Simulation summary

Task: estimate the DFT (PBE) result for hexagonal YAlO3.
Answer: density ρ 4.538 g/cm^3, average nearest-neighbour interatomic distance 1.951 Å, lattice parameter along the a axis 3.473 Å, c-axis lattice parameter 11.48 Å and minimum pair distance r_min around Al sites 1.830 Å
In experiments on YAlO3 (P63/mmc), a = 3.68, c = 10.52 Å ((1,0)-type). In experiments on YAlO3 (orthorhombic perovskite, Pnma), the density is 5.35 g/cm³.

Task: estimate the rVV10 result for W2Se3Te in Imm2 (Imm2-ordered, unlike-pair fraction 29%).
Answer: density ρ 8.913 g/cm^3, average nearest-neighbour interatomic distance 2.606 Å, lattice parameter along the a axis 3.413 Å, lattice parameter b 27.09 Å and c-axis lattice parameter 5.901 Å

Q: What does DFT (PBEsol) give for InAlB2N4 in P3m1?
A: The density ρ is 4.933 g/cm^3, the average nearest-neighbour interatomic distance is 1.672 Å, the lattice parameter along the a axis is 2.938 Å, the c-axis lattice parameter is 9.885 Å and the average In-site bond length (4 nearest neighbors) is 2.060 Å.

Q: What does r2SCAN meta-GGA give for In3Pb2Se2 (indium lead selenide) in R-3m?
A: The density ρ is 7.792 g/cm^3, the average nearest-neighbour interatomic distance is 3.093 Å, the lattice parameter along the a axis is 6.406 Å, the c-axis lattice parameter is 16.49 Å and the average In-site bond length (2 nearest neighbors) is 3.055 Å.

Task: estimate the DFT (PBE) result for Rb3As5O9 in P31m.
Answer: density ρ 3.378 g/cm^3, average nearest-neighbour interatomic distance 1.965 Å, lattice parameter along the a axis 8.576 Å, c-axis lattice parameter 5.981 Å and average Rb-site bond length (7 nearest neighbors) 3.161 Å

Task: estimate the DFT-LDA result for Cs2Co3N2S in P6/mmm.
Answer: density ρ 4.306 g/cm^3, average nearest-neighbour interatomic distance 2.294 Å, lattice parameter along the a axis 5.895 Å, c-axis lattice parameter 6.441 Å and average Co-site bond length (2 nearest neighbors) 1.702 Å

Task: estimate the DFT (PBE) result for Cr6RuCoN2 (chromium ruthenium cobalt nitride) in P4/mmm.
Answer: density ρ 7.678 g/cm^3, average nearest-neighbour interatomic distance 2.044 Å, lattice parameter along the a axis 3.783 Å, c-axis lattice parameter 7.555 Å and average Co-site bond length (12 nearest neighbors) 2.666 Å

Q: What does DFT (PBEsol) give for LaAlSc2O6 (lanthanum aluminum scandium oxide) in R32?
A: The density ρ is 4.798 g/cm^3, the average nearest-neighbour interatomic distance is 1.954 Å, the lattice parameter along the a axis is 5.449 Å, the c-axis lattice parameter is 14.21 Å and the average Al-site bond length (3 nearest neighbors) is 1.790 Å.

Task: estimate the DFT (PBEsol) result for LiIn3 in Pm-3m.
Answer: density ρ 6.493 g/cm^3, average nearest-neighbour interatomic distance 3.167 Å, lattice parameter along the a axis 4.479 Å and average Li-site bond length (12 nearest neighbors) 3.167 Å

Task: estimate the DFT (PBEsol) result for rock-salt VC in Fm-3m (+0.8% biaxial strain in the (001) plane).
Answer: density ρ 5.864 g/cm^3, average nearest-neighbour interatomic distance 2.058 Å, distance from carbon to the closest atom in its first coordination shell 2.058 Å, d_max from C to its first coordination shell 2.081 Å and out-of-plane strain ε⊥ for the (001) orientation -0.309 %
When unstrained VC (face-centred cubic, Fm-3m) is measured, the density is 5.77 g/cm³.

Task: estimate the DFT (PBEsol) result for MgCdAlGa3O8 in R3m.
Answer: density ρ 5.525 g/cm^3, average nearest-neighbour interatomic distance 1.970 Å, lattice parameter along the a axis 5.997 Å, c-axis lattice parameter 14.50 Å and average Al-site bond length (6 nearest neighbors) 1.943 Å

Task: estimate the DFT (PBEsol) result for Pt3Hg3Sn2 in Pm.
Answer: density ρ 14.80 g/cm^3, average nearest-neighbour interatomic distance 2.718 Å, lattice parameter along the a axis 6.027 Å, lattice parameter b 3.950 Å, c-axis lattice parameter 6.725 Å and conventional unit cell angle β 93.39 °